Simulation summary

ordered Sc₀.₅Al₀.₅Hf₁.₅Zr₀.₅N (space group P3m1, #156)
functional: PBE
remark: doubtful: it includes the strain energy of another functional's geometry
energy of mixing from ScHf4AlN2 and ScZr4AlN2 in the P-6m2 structure: -1.429 meV/atom